Compound & Space group & System & Method & Remark & Result \\
\hline
MgPd$_3$Cu$_2$ & P$\bar{3}$m1 & +4.5% biaxial strain in the (10-10) plane & AM05 & - & reflectance at 589 nm 59.07 %; refractive index at 589 nm 2.320; extinction coefficient at 589 nm 3.413; refractive index at 193 nm 1.138; extinction coefficient at 193 nm 1.316 \\
Hf$_4$N$_2$AsS & P$\bar{6}$m2 & - & DFT-r2SCAN & - & reflectance at 589 nm 54.75 %; refractive index at 589 nm 3.142; extinction coefficient at 589 nm 3.258; refractive index at 193 nm 1.995; extinction coefficient at 193 nm 1.601 \\
Nb$_7$Si & I4/mmm & - & DFT-r2SCAN & - & reflectance at 589 nm 62.78 %; refractive index at 589 nm 2.668; extinction coefficient at 589 nm 3.901; refractive index at 193 nm 1.160; extinction coefficient at 193 nm 2.948 \\
RhSeSO$_8$ & Cm & - & r2SCAN+D3(BJ) & doubtful: it relaxed to a cell whose proportions differ from the given one's by over 8% & reflectance at 589 nm 10.91 %; refractive index at 589 nm 1.972; extinction coefficient at 589 nm 0.147; refractive index at 193 nm 1.595; extinction coefficient at 193 nm 0.954 \\
CuAl2-type iron digermanide & - & +1.5% uniaxial strain along [001] & DFT-PBEsol & - & reflectance at 589 nm 49.34 %; refractive index at 589 nm 3.963; extinction coefficient at 589 nm 2.580; refractive index at 193 nm 1.195; extinction coefficient at 193 nm 3.085 \\
tungsten diarsenide (WAs$_2$) & C2/m & +2.4% biaxial strain in the (100) plane & TM & - & reflectance at 589 nm 48.43 %; refractive index at 589 nm 4.415; extinction coefficient at 589 nm 2.219; refractive index at 193 nm 1.674; extinction coefficient at 193 nm 2.973 \\
CsCl-type TiRu & - & -1.5% uniaxial strain along [111] & TPSS & - & reflectance at 589 nm 60.59 %; refractive index at 589 nm 5.605; extinction coefficient at 589 nm 3.643; refractive index at 193 nm 0.845; extinction coefficient at 193 nm 2.796 \\
PrMo$_2$Si$_2$C & P4/mmm & -0.75% biaxial strain in the (001) plane & DFT-r2SCAN & - & reflectance at 589 nm 52.43 %; refractive index at 589 nm 3.154; extinction coefficient at 589 nm 3.044; refractive index at 193 nm 1.861; extinction coefficient at 193 nm 2.320 \\
Fe$_5$Al$_3$ & Cmmm & +1.5% uniaxial strain along [001], other dimensions held & BEEF-vdW & doubtful & reflectance at 589 nm 59.09 %; refractive index at 589 nm 2.844; extinction coefficient at 589 nm 3.610; refractive index at 193 nm 1.885; extinction coefficient at 193 nm 1.870 \\
LaBiS & P4/nmm & - & DFT-r2SCAN & doubtful & reflectance at 589 nm 36.77 %; refractive index at 589 nm 1.843; extinction coefficient at 589 nm 1.891 \\
Cr7Ru & I4/mmm & - & DFT-r2SCAN & doubtful & reflectance at 589 nm 55.69 %; refractive index at 589 nm 4.397; extinction coefficient at 589 nm 3.251; refractive index at 193 nm 0.821; extinction coefficient at 193 nm 2.576 \\
Ni$_3$Pb & Pm$\bar{3}$m & - & DFT-r2SCAN & - & reflectance at 589 nm 65.81 %; refractive index at 589 nm 2.018; extinction coefficient at 589 nm 3.807; refractive index at 193 nm 1.237; extinction coefficient at 193 nm 1.983 \\
SrPbZn₂O₂S₂ & P3m1 & uniaxially strained by +2.4% along [112̄0] & HSE06+BSE & - & reflectance at 589 nm 20.65 %; refractive index at 589 nm 2.666 \\
Na$_2$PbSiSe$_4$ & I$\bar{4}$2m & - & DFT-PBEsol & doubtful: two programs disagree under PBEsol & reflectance at 589 nm 22.01 %; extinction coefficient at 589 nm 1.203 \\
CaHgGe & P4/nmm & - & DFT-PBEsol & - & reflectance at 589 nm 66.25 %; extinction coefficient at 589 nm 4.670; refractive index at 193 nm 1.046; extinction coefficient at 193 nm 1.792 \\
ThCuPO & P4/nmm & - & DFT-PBEsol & - & reflectance at 589 nm 43.35 %; refractive index at 589 nm 4.378; extinction coefficient at 589 nm 1.411; refractive index at 193 nm 2.541; extinction coefficient at 193 nm 2.222 \\
Nb$_3$Ta$_5$ & P4/mmm & - & r2SCAN-L & doubtful & reflectance at 589 nm 43.62 %; extinction coefficient at 589 nm 2.339 \\
cubic perovskite lanthanum gallate & - & - & HLE17 & - & reflectance at 589 nm 21.35 %; refractive index at 589 nm 2.717; extinction coefficient at 589 nm 0.031; refractive index at 193 nm 2.512; extinction coefficient at 193 nm 0.475 \\
Mn$_6$BSi$_2$ & P$\bar{6}$2m & spins ferromagnetic & DFT-r2SCAN & doubtful: two programs disagree under PBEsol & reflectance at 589 nm 53.39 %; extinction coefficient at 589 nm 3.128 \\
Ir$_3$CuAl$_4$ & P2/m & - & rSCAN & - & reflectance at 589 nm 51.48 %; refractive index at 589 nm 2.852; extinction coefficient at 589 nm 2.945; refractive index at 193 nm 2.001; extinction coefficient at 193 nm 1.840 \\
Nb$_3$Ru & Pm$\bar{3}$n & - & DFT (LDA) & - & reflectance at 589 nm 69.65 %; refractive index at 589 nm 3.848; extinction coefficient at 589 nm 5.216; refractive index at 193 nm 1.124; extinction coefficient at 193 nm 2.879 \\
CaFeSb2O6 & R3 & on the lattice of CaFeBi2O6 & DFT-PBEsol & - & reflectance at 589 nm 20.26 %; refractive index at 589 nm 2.422; extinction coefficient at 589 nm 0.662; refractive index at 193 nm 1.970; extinction coefficient at 193 nm 1.411 \\
Mo2N & I41/amd & +0.8% uniaxial strain along [110] & DFT-r2SCAN & - & reflectance at 589 nm 56.96 %; refractive index at 589 nm 4.450; extinction coefficient at 589 nm 3.413; refractive index at 193 nm 1.565; extinction coefficient at 193 nm 2.509 \\
ScPtNS & P4/mmm & - & DFT-r2SCAN & doubtful: two programs disagree under PBEsol & reflectance at 589 nm 52.52 %; extinction coefficient at 589 nm 2.600 \\